Formula & System & Theory & Remark & Lower bound on log10 of the ratio of uptake rates, Cu(111) to AlN, at 150 °C & Lower bound on log10 of the ratio of uptake rates, Cu(111) to AlN, at 250 °C & Lower bound on log10 of the ratio of uptake rates, Cu(111) to AlN, at 350 °C & Upper bound on log10 of the uptake-rate ratio, Cu(111) to AlN, at 150 °C & Upper bound on log10 of the uptake-rate ratio, Cu(111) to AlN, at 250 °C & Upper bound on log10 of the uptake-rate ratio, Cu(111) to AlN, at 350 °C \\
\hline
bare Cu(111) vs. AlN(0001) with every outermost Al atom capped, NH2:NH3 = 3:1 & initial uptake of dimethylbis(methylcyclopentadienyl)hafnium with no inhibitor, precursor pressure at the surface 10 Pa & transition-state theory on r2SCAN+rVV10 (no better than guessing on published processes) & this method missed its lab check on sticking probabilities; first steps on ideal surfaces, not a film's selectivity; the limits are for a further step that takes 1 s or no time; this approach missed its lab check on selectivity; uptake on AlN is rough; uptake on Cu(111) may be too high & 18.5 & 15.3 & 13.1 & 28.7 & 22.2 & 18.6 \\